{"compound": "Cl on N's site beside Cl on N's site in free-standing monolayer h-BN", "method": "r2SCAN+rVV10", "remark": "the same atoms are lower as another defect; the conduction band edge is a weakly bound state; an unsure charge correction; such values missed their lab check", "(+/2+) level's depth below the conduction band minimum [eV]": 6.12, "(2-/-) level's depth below the conduction band minimum [eV]": -0.64}
{"compound": "chlorine-on-oxygen substitutional defect in InGaZnO₄ (amorphous, low density, 4.75 g/cm³)", "system": "site: O, original first shell: 3 Zn at 1.95/2.00/2.05 Å + 1 In at 2.06 Å", "method": "r2SCAN", "remark": "a learned potential made the glass; not checked against measurements; one site in one model; one of its charges may have a lower form; includes a lasting rearrangement of the glass; in a larger cell the conduction band may take its electrons", "(-/+) level's depth below the conduction band minimum [eV]": -0.41}